Calculated properties

## interstitial H in amorphous In-Ga-Zn oxide (In:Ga:Zn = 2:2:1), mean over sites
DD-PBE0 + transition-state theory with r²SCAN prefactors results
remark: a learned potential made the glass; not checked against measurements
lg(k/s⁻¹) of the lowest-barrier H⁺ hop to a different O at 100 °C, charge state +1: 4.9
lg(k/s⁻¹) of the lowest-barrier H⁺ hop to a different O at 250 °C, charge state +1: 7.1
lg(k/s⁻¹) of the lowest-barrier H⁺ hop to a different O at 400 °C, charge state +1: 8.4

## hydrogen interstitial (H_i) in low-density amorphous InGaZnO4, density 5.24 g/cc, avg. over sites
r²SCAN + transition-state theory results
remark: a learned potential made the glass; not checked against measurements; in r2SCAN it would probably ionise first at some sites
log10 of the hop rate (s⁻¹) for the lowest-barrier H jump between metal atoms, charge state -1, 100 °C: 3.8
log10 of the hop rate (s⁻¹) for the lowest-barrier H jump between metal atoms, charge state -1, 250 °C: 6.4
log10 of the hop rate (s⁻¹) for the lowest-barrier H jump between metal atoms, charge state -1, 400 °C: 7.9